Simulation summary

T2-Al2MgC2 (10-11), thickness t = 7.9 Å | PBEsol+D3 | electron affinity 2.14 eV
LaAlGe (lanthanum aluminum germanide), (110) film, ~8 Å thick, outermost Al replaced by In | PBEsol | mean distance to the nearest neighbour 2.701 Å | height between the outermost atoms 6.335 Å | distance from a replaced site to the nearest atom of the rest of the film 2.681 Å
Ni (nickel) (Fm-3m), (111)-oriented surface, thickness t = 10.0 Å | PBE | density of states at the Fermi level 1.696 states/eV per atom | spin polarisation near the Fermi level -80.19 % | largest spin moment on one atom 0.648 μB
Si3C2Ge (100) (I-4m2), thickness t = 6.5 Å | PBE (remark: doubtful: it includes the strain energy of another functional's geometry) | surface energy 1.19 J/m²
ZnMg4S5 (100) (C2/m), thickness t = 15.9 Å | HSE06@PBE | computed band gap 2.34 eV
Li3Ag (P63/mmc), (0001) surface, 11.6 Å film | RPBE | density of states within about 0.2 eV of the Fermi level 0.497 states/eV per atom
Mg2AsBr (P-6m2) | AM05 | volume 26.5 Å³ per atom
GaSc2N3 (Cmc2_1), Sc-site Mg, 1/12 substitution | r2SCAN+SOC | computed widest gap near the Fermi level 1.647 eV | computed gap between filled and empty levels 0.000 eV
periclase (magnesium oxide), (001)-oriented surface, thickness t = 4.2 Å | WC | electron affinity 1.80 eV [lab value: MgO (Fm-3m): electron affinity 1.2 eV]
B2PN (P-4m2), B-site Si, with 25% silicon | r2SCAN+D3(BJ) | computed gap between filled and empty levels 0.000 eV
SrTiO3 (Cm), V substituting for Ti, under +0.75% of biaxial strain in the (11-20) plane, 16.7% V | PBE | net spin moment of the cell 1 μB | largest spin moment on one atom 0.802 μB
GaInSbAs (Pm) | PBE | volume 29.9 Å³ per atom